DFT results

4H-SiC, fluorine substitutional on carbon, 4H polytype, charge 0, spin 1/2, on the quasi-cubic site of C, about Cs symmetry, nucleus: Si with 4 C at 1.87 to 1.89 Å, 3.33 Å from the atom with the most spin by hybrid DFT (HSE06) (remark: the isotropic part lacks core polarization) => smallest-magnitude principal value of the ²⁹Si hyperfine tensor -37.7 MHz, intermediate-magnitude principal value of the ²⁹Si hyperfine tensor -37.8 MHz, ²⁹Si A-tensor eigenvalue of greatest magnitude -48.7 MHz
α-quartz SiO2 (P3221), C on Si's site next to a vacancy of O, charge -1, spin 1/2, about C1 symmetry, nucleus: Si with 4 O at 1.60 to 1.64 Å, 2.78 Å from the atom with the most spin by hybrid DFT (HSE06) (remark: the isotropic part lacks core polarization) => smallest-magnitude principal value of the ²⁹Si hyperfine tensor -54.5 MHz, intermediate-magnitude principal value of the ²⁹Si hyperfine tensor -55.0 MHz, ²⁹Si A-tensor eigenvalue of greatest magnitude -65.5 MHz
Si-I, interstitial cobalt atom, charge +1, spin 1, about Td symmetry, nucleus: Si with 4 Si at 2.35 to 2.36 Å, 4.73 Å from the atom with the most spin, mean of 4 alike by hybrid DFT (HSE06) (remark: the isotropic part lacks core polarization) => smallest-magnitude principal value of the ²⁹Si hyperfine tensor 0.16 MHz, intermediate-magnitude principal value of the ²⁹Si hyperfine tensor 0.62 MHz, ²⁹Si A-tensor eigenvalue of greatest magnitude 0.62 MHz
beta-Si3N4, gold substitutional on silicon, charge -2, spin 1/2, about C1 symmetry, nucleus: Si with 4 N at 1.66 to 1.75 Å, 3.17 Å from the atom with the most spin by hybrid DFT (HSE06) (remark: the isotropic part lacks core polarization) => smallest-magnitude principal value of the ²⁹Si hyperfine tensor 10.1 MHz, intermediate-magnitude principal value of the ²⁹Si hyperfine tensor 13.3 MHz, ²⁹Si A-tensor eigenvalue of greatest magnitude 14.1 MHz